Simulation summary

MnP-type CoAs
functional: r2SCAN meta-GGA
remark: the crystal is unstable
energy released in the reaction with solid sulfur: 1.06 eV per S atom

ZrSi$_{2}$N$_{4}$ (P2$_{1}$)
functional: r2SCAN meta-GGA
theoretical density: 4.37 g cm⁻³
crystal binding energy relative to isolated atoms: 6.22 eV/atom

KLaRuH6 (F-43m)
functional: HSE06 hybrid DFT
computed direct band gap: 3.69 eV

MgVO2 (Fd-3m)
functional: r2SCAN+U
modulus of rigidity: 118 GPa
tensile modulus: 289 GPa

Ba$_{2}$SnMo$_{2}$N$_{4}$ (P$\bar{1}$)
functional: r2SCAN meta-GGA
theoretical density: 5.78 g cm⁻³
energy relative to competing phases: 89 meV per atom
crystal binding energy relative to isolated atoms: 4.93 eV/atom
electronic DOS g(E$_{F}$): 0.23 per eV per atom

MnPtSb (F$\bar{4}$3m)
functional: r2SCAN meta-GGA
magnetization M: 1.39 Bohr magnetons per atom
experiment: saturation moment per atom 1.33 μB (C1_b half-Heusler)

CaCu3GeTc3O12 (R-3)
functional: r2SCAN+U
magnetization allowing for noncollinear spins: 0.06 T
net magnetization per magnetic atom after relaxation of the spin directions: 0.17 Bohr magnetons

Mg$_{3}$Ti$_{2}$VN$_{6}$ (C2/m)
functional: r2SCAN meta-GGA
theoretical density: 4.37 g cm⁻³
energy relative to competing phases: 28 meV per atom
crystal binding energy relative to isolated atoms: 5.41 eV/atom
electronic DOS g(E$_{F}$): 0.08 per eV per atom